First-principles data

Q: What does GGA-PBE give for ZrTaF6 (space group Fm-3m)?
A: The volume is 18.2 Å³/atom.

Task: estimate the GGA-PBE result for Y3Sc4N7 (space group Cm) ((001)-plane biaxial strain: -2%).
Answer: theoretical band gap 0.00 eV

Task: estimate the PW91 result for Cs2PbSiO4 (space group P-3m1).
Answer: volume 17.8 Å³/atom

Q: What does SevenNet-0 (machine-learned potential) give for HfCoNiSi2 (space group I-4m2)?
A: The lowest optical phonon at the zone centre (negative if imaginary) is 100.1 cm⁻¹.

Q: What does r²SCAN give for ScFe6Sn6 (space group P6/mmm) (remark: doubtful: it includes the strain energy of another functional's geometry)?
A: The energy of formation is -0.07 eV/atom.

Q: What does PW91 give for In3GaPAs3 (space group R3m) (-3% uniaxial strain along [11-20])?
A: The energy relative to the unstrained cell is 5.843 meV/atom and the uniaxial stress, positive in tension is -2.302 GPa.

Experimentally, CdSnO3 (perovskite) has a band gap of 3.0 eV.
Task: estimate the HSE06+D3(BJ) result for CdSnO3 (cadmium metastannate) (space group R32).
Answer: theoretical band gap 2.06 eV

Task: estimate the PET-OMat-S (machine-learned potential) result for InScO3 (space group P63/mmc) (remark: without LO-TO splitting).
Answer: top optical phonon 620 cm-1